Calculated properties

Calculations on cubic vanadium chromium cobalt silicide VCrCoSi in #216 with DFT (r2SCAN) yield a mean Bader charge (V) of 0.93 e, a mean Bader charge (Cr) of 0.11 e, a mean Bader charge (Co) of -0.67 e and a mean Bader charge (Si) of -0.37 e.
Calculations on tetragonal intermetallic EuCdBi2 in #139 with r2SCAN+rVV10 yield a mean Bader charge (Eu) of 1.28 e, a mean Bader charge (Cd) of 0.07 e and a mean Bader charge (Bi) of -0.68 e.
With DFT (r2SCAN), we obtain for tetragonal yttrium copper gallium germanide Y2Cu4GaGe3 in #115 a mean Bader charge (Y) of 1.73 e, a mean Bader charge (Cu) of -0.38 e, a mean Bader charge (Ga) of -0.03 e and a mean Bader charge (Ge) of -0.64 e.
With DFT (r2SCAN), we obtain for monoclinic F1 O3 V1 Zn1 in #11 a mean Bader charge (Zn) of 1.47 e, a mean Bader charge (V) of 2.35 e, a mean Bader charge (O) of -1.02 e and a mean Bader charge (F) of -0.76 e.
Calculations on orthorhombic intermetallic YPt2Cu3 in #44 with DFT (r2SCAN) yield a mean Bader charge (Y) of 1.81 e, a mean Bader charge (Pt) of -0.98 e and a mean Bader charge (Cu) of 0.05 e.
With DFT (r2SCAN), we obtain for La4In2S in C2/m a mean Bader charge (La) of 1.17 e, a mean Bader charge (In) of -1.55 e and a mean Bader charge (S) of -1.58 e.
Calculations on ScZrCoGe2 in C2/m with DFT (r2SCAN) yield a mean Bader charge (Sc) of 1.54 e, a mean Bader charge (Zr) of 1.31 e, a mean Bader charge (Co) of -0.52 e and a mean Bader charge (Ge) of -1.17 e.
With r2SCAN+rVV10, we obtain for orthorhombic S3 Se1 Sn2 in #31 a mean Bader charge (Sn) of 1.61 e, a mean Bader charge (Se) of -0.67 e and a mean Bader charge (S) of -0.85 e.
With DFT (r2SCAN), we obtain for rhombohedral sodium copper rhodium chloride Na2CuRhCl6 in #146 a mean Bader charge (Na) of 0.89 e, a mean Bader charge (Cu) of 0.82 e, a mean Bader charge (Rh) of 0.96 e and a mean Bader charge (Cl) of -0.59 e.
Calculations on V4CAs2N in P-3m1 with DFT (r2SCAN) yield a mean Bader charge (V) of 1.35 e, a mean Bader charge (C) of -1.78 e, a mean Bader charge (As) of -0.95 e and a mean Bader charge (N) of -1.74 e.
With DFT (r2SCAN), we obtain for monoclinic Ba1 N1 Nb3 O7 in #8 a mean Bader charge (Ba) of 1.65 e, a mean Bader charge (Nb) of 2.77 e, a mean Bader charge (O) of -1.21 e and a mean Bader charge (N) of -1.50 e.
With r2SCAN+rVV10, we obtain for Y4AlSe2 in Cmcm a mean Bader charge (Y) of 1.40 e, a mean Bader charge (Al) of -2.20 e and a mean Bader charge (Se) of -1.71 e.
With DFT (r2SCAN), we obtain for orthorhombic lanthanum magnesium germanide La3Mg4Ge4 in #71 a mean Bader charge (La) of 1.35 e, a mean Bader charge (Mg) of 1.47 e and a mean Bader charge (Ge) of -2.48 e.
Calculations on orthorhombic zirconium chromium boride ZrCrB4 in #55 with DFT (r2SCAN) yield a mean Bader charge (Zr) of 1.82 e, a mean Bader charge (Cr) of 0.87 e and a mean Bader charge (B) of -0.67 e.
With DFT (r2SCAN), we obtain for trigonal Gd6 Ru1 S14 Si2 in #143 a mean Bader charge (Gd) of 1.94 e, a mean Bader charge (Ru) of 0.57 e, a mean Bader charge (Si) of 2.73 e and a mean Bader charge (S) of -1.26 e.
Calculations on tetragonal cesium barium neptunium fluoride Cs2BaNpF8 in #119 with r2SCAN+U yield a mean Bader charge (Cs) of 0.92 e, a mean Bader charge (Ba) of 1.75 e, a mean Bader charge (Np) of 2.84 e and a mean Bader charge (F) of -0.80 e.
Calculations on C15 Laves phase CeRh2 with DFT (r2SCAN) yield a mean Bader charge (Ce) of 1.34 e and a mean Bader charge (Rh) of -0.67 e.
With r2SCAN+rVV10, we obtain for monoclinic N3 O9 Yb1 in #14 a mean Bader charge (Yb) of 2.23 e, a mean Bader charge (N) of 0.90 e and a mean Bader charge (O) of -0.55 e.
Calculations on rhombohedral potassium actinium uranium sulfide K4Ac3US8 in #166 with r2SCAN+rVV10 yield a mean Bader charge (K) of 0.81 e, a mean Bader charge (Ac) of 2.04 e, a mean Bader charge (U) of 1.96 e and a mean Bader charge (S) of -1.42 e.
Calculations on triclinic C6H20CuMnO16 in #2 with r2SCAN+U+rVV10 yield a mean Bader charge (Cu) of 1.30 e, a mean Bader charge (Mn) of 1.62 e, a mean Bader charge (H) of 0.53 e, a mean Bader charge (C) of 1.13 e and a mean Bader charge (O) of -1.27 e.
Calculations on hexagonal intermetallic Zr3Rh2In3 in #189 with DFT (r2SCAN) yield a mean Bader charge (Zr) of 1.53 e, a mean Bader charge (Rh) of -1.63 e and a mean Bader charge (In) of -0.44 e.
With r2SCAN+rVV10, we obtain for monoclinic Ag2 Hg1 S3 Se1 Sn1 in #8 a mean Bader charge (Ag) of 0.41 e, a mean Bader charge (Hg) of 0.55 e, a mean Bader charge (Sn) of 1.50 e, a mean Bader charge (Se) of -0.58 e and a mean Bader charge (S) of -0.76 e.
Calculations on trigonal lanthanum zinc arsenide LaZn2As2 in #164 with DFT (r2SCAN) yield a mean Bader charge (La) of 1.53 e, a mean Bader charge (Zn) of 0.46 e and a mean Bader charge (As) of -1.22 e.
Calculations on monoclinic rubidium lead fluoride Rb3PbF7 in #8 with DFT (r2SCAN) yield a mean Bader charge (Rb) of 0.92 e, a mean Bader charge (Pb) of 2.49 e and a mean Bader charge (F) of -0.75 e.